With r²SCAN+U, we obtain for monoclinic K₃CdPu₂O₉ (space group Cm) a volume per atom of 15.1 Å³ per atom. Calculations on orthorhombic Fe₃GaAl₂ (space group Pmmm) with r²SCAN yield a volume per atom of 12.6 Å³ per atom. With r²SCAN, we obtain for tetragonal NiAl₃ (space group P4₂/n) a volume per atom of 14.2 Å³ per atom. Calculations on monoclinic MnFe₃B₄ (space group Pm) with r²SCAN yield a volume per atom of 8.2 Å³ per atom.